Simulation summary

| crystal | symmetry | theory | remark | formation energy [eV/atom] |
|---|---|---|---|---|
| Ag4AuSnSb2 | P-4m2 | PET-MAD-S 1.6 (machine-learned potential) | - | 0.12 |
| Ga3Zn3Hf | No. 166 | r2SCAN | - | -0.19 |
| Ni2Nb3 | No. 194 | HSE06 | - | 0.35 |
| TiSnPb2O6 | No. 160 | LDA | doubtful: it includes the strain energy of another functional's geometry | -2.15 |